{"compound": "ferroelectric Pca2_1 ZrO2(001) film sandwiched between Ti-terminated TiN(111) electrodes under short-circuit conditions", "system": "8 cation planes thick, rock-salt TiN strained to fit the film, abrupt single-domain model, polarization counted from cubic fluorite, with 1/2 O removed and 1/2 N added for each outermost cation at its top interface, at the bottom electrode", "method": "r2SCAN+rVV10", "remark": "this method missed its lab check; a band edge is near the Fermi level in r2SCAN+rVV10, so carriers may spill into the film; includes any change in the interface's bonding", "effective screening length λ_eff [Å]": 0.063}